## CuAl2-type FeGe$_2$, +0.75% uniaxial strain along [001]
PBEsol results
volume: 14 Å³ per atom

## TiHf$_3$N$_2$ (space group Amm2, orthorhombic), -0.5% biaxial strain in the (001) plane
r2SCAN results
volume: 14 Å³ per atom